- cuprite (Cu2O), (111) facet, 7.3 Å thick: DFT-PBEsol γ_surf 0.93 J m-2
- CoFe(001) (Imma), 15.9 Å thick: DFT (LDA) (remark: doubtful: it includes the strain energy of another functional's geometry) γ_surf 3.10 J m-2
- ordered Ta0.5Nb0.5P(100) (Imm2), 6.6 Å thick: DFT-PBE (remark: doubtful: it includes the strain energy of another functional's geometry) γ_surf 2.72 J m-2
- Cd2HgS2Se(11-20) (P3m1), 8.5 Å thick: PET-MAD-S 1.6 (machine-learned potential) γ_surf 0.33 J m-2
- CuTiO2(11-20) (R-3m), 7.3 Å thick: DFT-PBEsol γ_surf 1.12 J m-2
- Al2CO(11-20) (P-6m2), 5.2 Å thick: r²SCAN+rVV10 (remark: doubtful: it includes the strain energy of another functional's geometry) γ_surf 1.65 J m-2
- SnP(11-20) (P-3m1), 6.2 Å thick: BLYP (remark: doubtful: it includes the strain energy of another functional's geometry) γ_surf 0.26 J m-2
- WMoSi4 (Cmmm), (010) surface, 7.8 Å film: DFT-PBEsol γ_surf 2.66 J m-2
- MoCoSi (F-43m), (110) surface, 3.9 Å film: DFT-PBEsol γ_surf 2.38 J m-2
- rock-salt CsCl (Fm-3m), (001) surface, 3.5 Å film: DFT (LDA) (remark: doubtful: it includes the strain energy of another functional's geometry) γ_surf 0.22 J m-2
- zinc-blende GaP(110), 3.8 Å thick: DFT-r2SCAN γ_surf 0.71 J m-2; vs lab value: surface energy = 0.94 J/m² ((110) face, fracture energy, fracture experiments)
- Mo3CrN4(10-10) (P-3m1), 12.3 Å thick: PET-OMat-S (machine-learned potential) γ_surf 1.68 J m-2
- NaMgAs(001) (P4/nmm), 21.6 Å thick: MACE-MPA-0 (machine-learned potential) γ_surf 0.27 J m-2
- eta2-AlCu(100) (C2/m), 18.9 Å thick: SevenNet-0 (machine-learned potential) γ_surf 1.06 J m-2
- Y2ScInN4 (R-3m), (11-20) surface, 5.0 Å film: DFT-PBEsol (remark: doubtful: it includes the strain energy of another functional's geometry) γ_surf 2.53 J m-2
- B20 MnSi(001), 9.0 Å thick: PET-OMat-S (machine-learned potential) γ_surf 2.07 J m-2
- Ga2AlPAs2(010) (Imm2), 11.9 Å thick: PET-OMAD-S (machine-learned potential) γ_surf 0.64 J m-2
- PtPb (P63/mmc), (11-20) surface, 4.3 Å film: DFT-PBEsol γ_surf 0.69 J m-2
- TaRuN (P4/nmm), (100) surface, 4.5 Å film: DFT-PBE γ_surf 2.67 J m-2
- h-BN-type MgO(10-10), 9.1 Å thick: PET-OMAD-S (machine-learned potential) γ_surf 1.18 J m-2; vs lab value: MgO (Fm-3m): mean surface energy = 1 J/m² (298 K)
- famatinite-type Cu3SbSe4(100), 5.6 Å thick: PET-OMat-S (machine-learned potential) γ_surf 0.48 J m-2
- zinc-blende GaAs(110), 14.3 Å thick: PET-MAD-S 1.6 (machine-learned potential) γ_surf 0.66 J m-2; vs lab value: surface energy = 0.76 J/m² ((110) face, fracture surface energy)
- PtPdGe2(100) (Pmn21), 7.4 Å thick: DFT-PBE γ_surf 1.12 J m-2
- Al2NP(11-20) (P3m1), 6.9 Å thick: DFT-PBEsol γ_surf 0.48 J m-2
- ordered Hf0.5Zr0.5O2(001) (P21/c), 8.0 Å thick: CHGNet 0.3.0 (machine-learned potential) γ_surf 1.06 J m-2
- Mg2Sn2As3(11-20) (R3m), 8.1 Å thick: DFT-r2SCAN (remark: doubtful: it includes the strain energy of another functional's geometry) γ_surf 0.34 J m-2
- wurtzite CdS (P63mc), (10-10) surface, 14.5 Å film: PBE+D3 (remark: doubtful: it includes the strain energy of another functional's geometry) γ_surf 0.50 J m-2
- SrAg2Sn2(100) (I4/mmm), 6.9 Å thick: vdW-DF2 γ_surf 0.61 J m-2
- AgAl(11-20) (P-6m2), 8.9 Å thick: MACE-MPA-0 (machine-learned potential) γ_surf 0.82 J m-2
- β-NaFeO2-type MgSiN2(100), 10.6 Å thick: DFT-PBE (remark: doubtful: it includes the strain energy of another functional's geometry) γ_surf 2.01 J m-2
- CuO(101) (P42/mmc), 12.6 Å thick: DFT (LDA) (remark: doubtful: it includes the strain energy of another functional's geometry) γ_surf 0.94 J m-2
- Cd2HgZn2S5 (R3m), (11-20) surface, 6.0 Å film: DFT-PBEsol γ_surf 0.39 J m-2